{"formula": "bare Si(100) in the p(2×2) buckled-dimer reconstruction", "case": "Si atom (in C3H10NSi; bonded to N and 3 C) of reacted SiMe3(NHSiMe3) (split into C3H9Si (on Si) and C3H10NSi (on Si)), coverage 0.85 per nm²", "xc": "r2SCAN+rVV10", "remark": "other products may be lower", "bond length Si-N [Å]": 1.75, "bond length Si-C [Å]": 1.87, "height above the adsorbate-free surface's top heavy atom [Å]": 2.6}
{"formula": "clean (111) surface of rhodium", "case": "Si atom (bonded to 2 N and 2 C) of intact adsorbed SiMe2(NMe2)2, coverage 1.01 per nm²", "xc": "r2SCAN+rVV10", "bond length Si-N [Å]": 1.80, "shortest bond length Si-C [Å]": 1.85, "longest bond length Si-C [Å]": 1.88, "height above the adsorbate-free surface's top heavy atom [Å]": 3.1}
{"formula": "β-silicon nitride", "sg": "P6_3/m", "case": "(V_{N} + Si_{N}) complex, charge +1, C1 symmetry", "xc": "RPBE at r2SCAN's lattice", "bond length Si-N (at the defect) [Å]": 1.956}
{"formula": "clean (110) surface of molybdenum", "case": "Si atom (bonded to N and 3 C) of intact adsorbed SiMe3(NEt2), coverage 0.89 per nm²", "xc": "r2SCAN+rVV10", "bond length Si-N [Å]": 1.82, "shortest bond length Si-C [Å]": 1.86, "longest bond length Si-C [Å]": 1.88, "height above the adsorbate-free surface's top heavy atom [Å]": 3.7}
{"formula": "clean (0001) surface of ruthenium", "case": "Si atom (bonded to N and 3 C) of intact adsorbed trimethyl(pyrrolidino)silane, coverage 0.99 per nm²", "xc": "r2SCAN+rVV10", "bond length Si-N [Å]": 1.81, "shortest bond length Si-C [Å]": 1.86, "longest bond length Si-C [Å]": 1.88, "height above the adsorbate-free surface's top heavy atom [Å]": 3.4}